USb2O6 (No. 12), wavelength: 589; HSE06 with independent particles; absorption coefficient α at λ = 589 nm from the HSE06 band structure: 0 per μm; electronic contribution to the relative permittivity from HSE06 bands at the independent-particle level: 4.63